DFT results

[revPBE] CoVS₂Br₂, nanosheet: max. atomic spin moment ms = 1.942 Bohr magnetons
[DFT-PBEsol] rhombohedral LaYAl₂S₆ in R32, rhombohedral: formation energy = -1.55 eV/atom
[PET-OMat-S (machine-learned potential)] tetragonal Sr₂NiVO₆ in P4/mmm, tetragonal: lowest optical-branch frequency at the BZ center (negative for an imaginary mode) = -335.7 cm-1
[DFT-PBEsol] trigonal Zn₆S₃SeTe₂ in P3m1, trigonal, -1.6% (0001) biaxial strain: out-of-plane strain normal to (0001) = 1.005 %
[rev-vdW-DF2] monoclinic As₂SiMoO₈ in Pm, monoclinic: formation energy = -1.80 eV/atom
[DFT-PBE] rhombohedral GaAlSb₂ in R3m, rhombohedral: average volume per atom = 30.2 Å^3/atom
[DFT-PBEsol] orthorhombic CoPt₂Ni in Pmmm, orthorhombic, biaxially strained by -4.5% in the (001) plane, cell otherwise fixed: net magnetic moment μ = 0.74 μB per atom
[DFT-PBEsol] ruthenarsenite (ruthenium monoarsenide): density of states within about 0.2 eV of the Fermi energy = 0.654 states/eV per atom